DFT results

| formula | space group | theory | density of states within about 0.4 eV of the Fermi level [states/eV per atom] |
|---|---|---|---|
| trigonal niobium tungsten tin sulfide (NbW$_2$SnS$_8$) | No. 156 | rev-vdW-DF2 | 0.242 |